DFT results

compound; symmetry; system; functional; remark; result
Fe2MgCu3O8; #12; temperature: 300, mass of: Cu, mass: 300.0; Boltzmann equation in the hybrid HSE06, with Cu's mass set to 300; without scattering by spins; "HSE06 phonon thermal conductivity in the b direction at 300 K from Boltzmann transport theory with one element's mass artificially altered 21.58 W/m-K; c-axis κL at 300 K (HSE06, phonon BTE, one element's mass modified) 18.68 W/m-K"
AgHg2GaSe2S2; Cm; -; HSEsol; -; ΔEf -0.39 eV/atom
NiSc2S; #166; -; r2SCAN; -; bulk elastic modulus 97 GPa
PdPrSb; #194; -; r2SCAN, from the optical spectrum; -; intraband plasma frequency 1.87 eV
calcite-type InBO3; R-3c; -; full matrix elements in PBEsol, on HSE06's bands; not converged; hole mobility μh (full matrix elements) 6 cm²/Vs
NpAgSe2; #14; -; r2SCAN; -; mean atomic volume 24.5 Å3/atom
BiGa8As7; #216; -; r2SCAN; -; mean atomic volume 23.8 Å3/atom
Ga3CuP2Se2; #115; -; PBEsol, with the gap widened to HSE06's; -; "electronic dielectric constant with a scissor shift to the HSE06 band gap 8.6; static dielectric constant ε0 with a scissor correction to the HSE06 gap 10.7"
ZrGe; Cmcm; -; r2SCAN; -; net magnetization 0.00 μB per atom
Nb2Zr2C3; #123; -; r2SCAN; -; net magnetization 0.00 μB per atom
CoNb4Si; #124; -; PBEsol; -; ΔEf -0.39 eV/atom
HfSeS; #156; -; HSE06; -; theoretical bandgap energy 1.47 eV